Simulation summary

As measured, HfO2 (PbCl2 type, Pnma) has a bulk modulus of 340 GPa. DFT (PBE) gives tetragonal HfO2 (space group P42/nmc, No. 137) a bulk modulus B of 177 GPa.
DFT (PBE) predicts that hexagonal Mg3SeTe2 (space group P-6m2, No. 187) (remark: without LO-TO splitting) has a highest-frequency Γ mode without LO–TO splitting of 310 1/cm.
SevenNet-0 (machine-learned potential) gives rhombohedral HfBa4O6 (space group R-3c, No. 167) a ΔHf of -2.90 eV atom⁻¹.
SevenNet-0 (machine-learned potential) gives monoclinic ZrHfO4 (space group P21/c, No. 14) an energy difference ΔE with respect to the P-4m2 phase of -17.61 meV per atom.
DFT (PBE) predicts that Ni4SnSi3 (space group R3) has a ΔHf of -0.23 eV atom⁻¹.
DFT (r2SCAN) gives tetragonal Mn4K2O9 (space group P42/m, No. 84) a maximum site-projected spin moment of 2.730 Bohr magnetons.
GFN1-xTB (tight binding) gives rhombohedral Sn6Ge3Si (space group R3m, No. 160) (ε_biax = +1.6% in the (0001) plane) an average volume per atom of 30.0 A^3/atom.
DFT (r2SCAN) predicts that half-Heusler BiPtDy has a Debye temperature ΘD from the average sound velocity of 211.2 K.